We ran r2SCAN on hexagonal Mo2ZrN3 (P6_322, No. 182) (-1.2% biaxial strain in the (11-20) plane) and found that its density of states within about 0.4 eV of the Fermi level is 0.392 states/eV per atom. We ran SCAN on cubic Au6SbAsO8 (P23, No. 195) and found that its density of states within about 0.4 eV of the Fermi level is 0.387 states/eV per atom. We ran PBEsol on trigonal CuPtCo (P3m1, No. 156) (on the lattice of CoAgCu) and found that its density of states within about 0.4 eV of the Fermi level is 1.044 states/eV per atom and its largest spin moment on one atom is 1.788 μB. When tetragonal Cu6Ca2P5 (I4/mmm, No. 139) (+2% biaxial strain in the (001) plane, other dimensions held) is calculated with PBE, the density of states within about 0.4 eV of the Fermi level is 0.213 states/eV per atom and the energy relative to the unstrained cell is 6.331 meV/atom. When Ti2CoNiGe2 (Pmn21) (+2.4% biaxial strain in the (001) plane) is calculated with r2SCAN, the density of states within about 0.4 eV of the Fermi level is 0.689 states/eV per atom. When Pb3Hf2NbO9 (P4/mmm) is calculated with r2SCAN (remark: doubtful), the density of states within about 0.4 eV of the Fermi level is 0.206 states/eV per atom. When trigonal Mo3Hf3C2N4 (P3m1, No. 156) is calculated with LDA, the density of states within about 0.4 eV of the Fermi level is 0.406 states/eV per atom. We ran PBE on rhombohedral CoRh (R-3m, No. 166) and found that its density of states within about 0.4 eV of the Fermi level is 1.433 states/eV per atom, its spin polarisation near the Fermi level is -28.54 % and its largest spin moment on one atom is 1.866 μB. We ran PBE on monoclinic Ni2Co3Si10 (C2/m, No. 12) (+1.2% biaxial strain in the (001) plane) and found that its density of states within about 0.4 eV of the Fermi level is 0.233 states/eV per atom, its energy relative to the unstrained cell is 2.797 meV/atom and its mean in-plane stress, positive in tension is 2.948 GPa. When HfMoN2 (P-6) is calculated with rSCAN, the density of states within about 0.4 eV of the Fermi level is 0.179 states/eV per atom. We ran r2SCAN on monoclinic Ti5Hf3N8 (P2/m, No. 10) and found that its density of states within about 0.4 eV of the Fermi level is 0.387 states/eV per atom. We ran PBE on monoclinic W3HfO8 (C2/m, No. 12) and found that its density of states within about 0.4 eV of the Fermi level is 0.433 states/eV per atom, its shear modulus (Hill average) is 118.6 GPa and its Young's modulus (Hill average) is 308.8 GPa. When cubic Ti2C (Fd-3m, No. 227) (+1.6% biaxial strain in the (110) plane) is calculated with PBEsol, the density of states within about 0.4 eV of the Fermi level is 0.528 states/eV per atom, the energy relative to the unstrained cell is 6.393 meV/atom and the mean in-plane stress, positive in tension is 4.956 GPa. We ran r2SCAN+rVV10 on rhombohedral Ni9LaMg2 (R-3m, No. 166) and found that its density of states within about 0.4 eV of the Fermi level is 0.846 states/eV per atom and its largest spin moment on one atom is 0.408 μB. When orthorhombic BiFe (Cmcm, No. 63) is calculated with PBEsol (remark: not the ground state), the density of states within about 0.4 eV of the Fermi level is 1.199 states/eV per atom and the largest spin moment on one atom is 2.111 μB. When hexagonal Co6ZrGe3Si3 (P-6m2, No. 187) (+2% biaxial strain in the (0001) plane) is calculated with LDA (remark: doubtful: the average over energy may be far from the value at the Fermi level itself, and can even change the other way), the density of states within about 0.4 eV of the Fermi level is 0.717 states/eV per atom. When tetragonal ZnSn2HgS4 (P4/nmm, No. 129) is calculated with rVV10 (remark: doubtful), the density of states within about 0.4 eV of the Fermi level is 0.241 states/eV per atom. We ran PBE+D3 on orthorhombic In3SbBi2 (Pmm2, No. 25) (+1% biaxial strain in the (001) plane) (remark: doubtful) and found that its density of states within about 0.4 eV of the Fermi level is 0.291 states/eV per atom and its energy relative to the unstrained cell is 1.091 meV/atom. We ran LDA (VWN) on Ti5Ga4 (P63/mcm) (+3% uniaxial strain along [0001], other dimensions held) and found that its density of states within about 0.4 eV of the Fermi level is 1.130 states/eV per atom. We ran GFN1-xTB (tight binding) on monoclinic W3TaS2Se6 (Pm, No. 6) (+1.5% uniaxial strain along [001], other dimensions held) and found that its density of states within about 0.4 eV of the Fermi level is 0.276 states/eV per atom, its energy relative to the unstrained cell is 0.882 meV/atom and its uniaxial stress, positive in tension is 1.018 GPa. When TaVN2 (P-6) is calculated with PBEsol (remark: doubtful), the density of states within about 0.4 eV of the Fermi level is 0.311 states/eV per atom. When trigonal SnW2TaSe3S5 (P3m1, No. 156) (+2.4% biaxial strain in the (0001) plane, other dimensions held) is calculated with vdW-DF-cx (remark: doubtful: the result may owe much to the strain of another method's geometry), the density of states within about 0.4 eV of the Fermi level is 0.314 states/eV per atom. When trigonal Nb4S5Se3 (P3m1, No. 156) (+1% biaxial strain in the (0001) plane) is calculated with rev-vdW-DF2 (remark: doubtful), the density of states within about 0.4 eV of the Fermi level is 0.706 states/eV per atom. We ran PBEsol on cubic Cr4CuCoO8 (F-43m, No. 216) (remark: not the ground state; doubtful) and found that its density of states within about 0.4 eV of the Fermi level is 0.370 states/eV per atom, its spin polarisation near the Fermi level is 97.41 % and its largest spin moment on one atom is 2.249 μB. We ran r2SCAN+D3(BJ) on LaTe2 (Pmmn) and found that its density of states within about 0.4 eV of the Fermi level is 0.164 states/eV per atom and its energy relative to the P4/nmm structure is -0.26 meV/atom. We ran PBE on orthorhombic PdBi (Cmc2_1, No. 36) (+0.5% biaxial strain in the (001) plane) and found that its density of states within about 0.4 eV of the Fermi level is 0.472 states/eV per atom and its mean in-plane stress, positive in tension is 0.501 GPa. We ran PBE on orthorhombic Ni3CoSi8 (Cmmm, No. 65) and found that its density of states within about 0.4 eV of the Fermi level is 0.214 states/eV per atom. When hexagonal ZnW6SiSe6 (P-6, No. 174) is calculated with revPBE, the density of states within about 0.4 eV of the Fermi level is 0.321 states/eV per atom. We ran LDA on cubic Co7Ti4Ge6 (Im-3m, No. 229) and found that its density of states within about 0.4 eV of the Fermi level is 0.687 states/eV per atom. We ran PBE on Pd2Ni3 (C2/m) (spins ferromagnetic) and found that its density of states within about 0.4 eV of the Fermi level is 1.499 states/eV per atom, its spin polarisation near the Fermi level is -65.59 % and its largest spin moment on one atom is 0.784 μB. When CaCeCuO4 (Aem2) (+1% biaxial strain in the (001) plane) is calculated with LDA, the density of states within about 0.4 eV of the Fermi level is 0.352 states/eV per atom, the energy relative to the unstrained cell is 1.506 meV/atom and the mean in-plane stress, positive in tension is 2.233 GPa. We ran GFN1-xTB (tight binding) on orthorhombic Mo2WNbS8 (Pmm2, No. 25) (-1% biaxial strain in the (010) plane) (remark: doubtful: it relaxed to a cell whose proportions differ from the given one's by over 8%) and found that its density of states within about 0.4 eV of the Fermi level is 0.286 states/eV per atom, its energy relative to the unstrained cell is 1.828 meV/atom and its mean in-plane stress, positive in tension is -1.932 GPa.